Simulation summary

When monoclinic C8H20I4N2O2Pb [C2/c] is calculated with r2SCAN+rVV10 shifted to the HSE06 gap, the RI (λ = 589 nm, ⊥ ab plane) is 2.02, the refractive index at 589 nm for light polarized along b is 2.24 and the n (E ∥ a, λ = 589 nm) is 2.29.
When trigonal Pb3Mg3(TeO6)(PO4)2 [P321] is calculated with r2SCAN shifted to the HSE06 gap, the long-wavelength limit of the optical refractive index n∞ is 1.85, the electronic part of the relative permittivity (εel) is 3.41, the index of refraction at 589 nm is 1.88, the optical anisotropy Δn in the long-wavelength limit is 0.014, the optical birefringence at 589 nm is 0.015 and the Abbe number (νd) is 36.
When YSc2GaO [P4/mmm] is calculated with r²SCAN, the bare plasma frequency ωpl is 3.79 eV, the square root of the mean-square Fermi velocity is 3.83 ×10⁵ m/s, the resistivity–mean free path product (ρλ) is 13.3 ×10⁻¹⁶ Ω m², the minimum plasma energy ħω_p is 3.73 eV, the max. plasma freq. is 3.88 eV and the resistivity × MFP along the best axis is 13.2 ×10⁻¹⁶ Ω m².
We ran r²SCAN on CaRh6SiP3 [P-6m2] and found that its average imaginary part of the interband relative permittivity (800–2500 nm) is 29.
We ran HSE06 on Nb3Se5 [P1] and found that its theoretical E_gap is 0.00 eV.
When orthorhombic In4ICl3 [Cmmm] is calculated with r2SCAN+rVV10, the E_hull is 102 meV/atom, the cohesive energy is 2.78 eV per atom, the crystallographic density Dx is 4.27 g/cm3 and the formation energy per atom including spin-orbit coupling is -0.776 eV per atom.
When monoclinic Mn4GaAl5 [C2/m] is calculated with r²SCAN, the magnetization M is 1.15 μB/atom.
When triclinic CuMg2(PO4)2 [P-1] is calculated with r²SCAN, the me* (DOS) is 15 m_e, the effective density of states in the conduction band at 300 K is 1.4e+21 per cm³, the splitting between the lowest CB and the next like-spin CB is 3.38 eV, the spin splitting between the conduction band edges is 3.22 eV, the mh* is 6.8 m_e and the density of states effective mass of holes is 6.4 m_e.